First-principles data

| Crystal | System | Functional | Remark | Adsorption energy (negative if bound) [eV] |
|---|---|---|---|---|
| SiH3(NEt2) adsorbed on Si(100)-(2×1), with one Cl on each dimer atom | coverage 0.85 per nm², intact | HSE06-D3//r2SCAN+rVV10 | not checked against measurements | -0.42 |
| HCl adsorbed on dried amorphous SiO2, with strained, exposed Si and 1.4 free OH per nm² | coverage 0.69 per nm², intact | r2SCAN+rVV10 | this method missed its lab check; one small patch, and a learned potential made the glass; the surface is metastable, as it has a lower form | -0.49 |